Calculated properties

r2SCAN meta-GGA gives CrFeCuS4 (P4122, no. 91) an elastic constant (C11) of 161 GPa, an elastic constant (C12) of 59.1 GPa, an elastic constant (C13) of 66.5 GPa, an elastic constant (C33) of 150 GPa, an elastic constant (C44) of 46.6 GPa and an elastic constant (C66) of 39.9 GPa. r2SCAN meta-GGA gives Zn4Ba3 (Cmcm, no. 63) an elastic constant (C11) of 51.7 GPa, an elastic constant (C12) of 18.1 GPa, an elastic constant (C13) of 18.8 GPa, an elastic constant (C22) of 39.1 GPa, an elastic constant (C23) of 14.7 GPa and an elastic constant (C33) of 20.2 GPa.